Calculated properties

## TaVCN (P-6, no. 174)
DFT (PBEsol) results
energy of formation: -0.66 eV per atom